Simulation summary

formula & symmetry & functional & m_h* along a [m_e] & hole effective mass along b [m_e] & m_h* (∥ c) [m_e] \\
\hline
Sc3VO7 & C2221 & r2SCAN meta-GGA & 1.1 & 2.3 & 2.4 \\